Computed values

Calculations on the Nb$_{\mathrm{Ga}}$ defect in GaN (charge +1, spin 1/2, about C1 symmetry, nucleus: Ga with 4 N at 1.93 to 1.96 Å, 3.28 Å from the atom with the most spin, the higher in isotropic coupling's size of 2 such) with DD-PBE0 on HSE06 geometries yield an e²qQ/h for ⁶⁹Ga of 10.4 MHz and a Voronoi spin population of the atom of 0.011 electrons.

Calculations on the (Ge$_{\mathrm{Ga}}$ + O$_{\mathrm{i}}$) complex in monoclinic Ga$_2$O$_3$ (charge 0, spin 1/2, on the Ga site with 4 O at a mean 1.84 Å, about C1 symmetry, nucleus: Ga with 4 O at 1.83 to 1.86 Å, 2.64 Å from the atom with the most spin) with DD-PBE0 on HSE06 geometries (remark: this charge is never the stable one) yield an e²qQ/h for ⁶⁹Ga of 25.5 MHz and a Voronoi spin population of the atom of -0.005 electrons.